Within HSE06, substitutional aluminum on the yttrium site in cubic Y2O3 in Ia-3 (charge +2, spin 1, on the Y site with 6 O at a mean 2.28 Å, about C2 symmetry, nucleus: Y with 6 O at 2.22 to 2.43 Å, 2.24 Å from the atom with the most spin, mean of 2 alike) (remark: the isotropic part lacks core polarization) is found to have an isotropic HFCC of ⁸⁹Y of 4.46 MHz and an anisotropic ⁸⁹Y hyperfine parameter b (A∥ = a + 2b) of 0.08 MHz.